Calculated properties

Task: estimate the r²SCAN on r²SCAN+rVV10 geometries result for an O atom (in C8H19N2OW; bonded to H and W; accepting an H bond from O, donating an H bond to O) of the adsorbed product of the step O-W(NtBu)2(NMe2)* + H2O → O-W(NtBu)2(OH)* + HNMe2 (earlier: W(NtBu)2(NMe2)2 binds at O-H and loses NMe2 as HNMe2) on α-cristobalite SiO2(101) with 4.9 single silanols per nm² (coverage 0.61 per nm²) (remark: the product may have lower forms).
Answer: Bader atomic charge q(O) in the electronic ground state -1.22 e, net Bader charge of the core-ionized oxygen atom, core-hole charge included -0.80 e and number of electrons gained by the adsorbate on core-hole formation from Bader analysis, which overestimates the charge transfer 0.15

Task: estimate the B3LYP-D4/C-PCM result for the second intermediate in the aqueous cleavage of the Si-Ge bond of SiHF2-GeH3 (a cluster model of SiGe) by OH⁻ (3 further explicit waters, etchant at 1 mol/L, associative path; at this point: with the bond broken and a new group on the center).
Answer: Si–Ge(leaving group) distance 4.950 angstrom, internuclear separation R(Si–O) of the new bond 1.593 angstrom and ∠(new bond, bond to LG) 56 degrees